| formula | system | theory | remark | core-level N 1s binding-energy shift (relative to N bonded to 2 C and Zr in gaseous Zr(NEtMe)4, after adding the adsorbate-free surface's work function) [eV] | final-state (screening) part of the N 1s shift (relative to N bonded to 2 C and Zr in gaseous Zr(NEtMe)4, after adding the adsorbate-free surface's work function) [eV] |
|---|---|---|---|---|---|
| bare cubic TaN(100), distorted | N atom (bonded to 2 C and Zr, and to Ta of the surface; N-C 1.47 to 1.48 Å, N-Zr 2.33 Å, N-surface Ta 2.33 Å; one of 2 alike) of intact adsorbed Zr(NEtMe)4, coverage 0.65 per nm² | r2SCAN ΔSCF on r2SCAN+rVV10 geometries | not checked against measurements; the thin slab distorts; the surface is metastable, as it has a lower form; the slab is probably too thin, so it may be 0.4 eV off; the hole is probably overscreened in this small cell | -0.29 | -1.84 |